crystal & symmetry & system & method & remark & E_form [eV] \\
\hline
Sr2Mg3GaSn4 & P-4m2 & neutral B interstitial, 30-atom cell, from the pure elements & BEEF-vdW & doubtful: it includes the strain energy of another functional's geometry & 2.18 \\
Al5W2 & No. 127 & neutral W vacancy, W-rich limit, 42-atom supercell & mBEEF & doubtful: it includes the strain energy of another functional's geometry & 1.10 \\
Al7Ni5Rh2 & No. 10 & neutral Rh on the Al site (site 4 of 4), 28-atom cell, chemical potentials of the pure elements & r²SCAN+rVV10 & doubtful: it includes the strain energy of another functional's geometry & 2.23 \\
K2SrCr2O8 & R-3m & neutral Sr vacancy, 52-atom cell, from the pure elements & r²SCAN+rVV10 & doubtful: the cell's symmetry or starting geometry may have kept it from a lower structure & 12.12 \\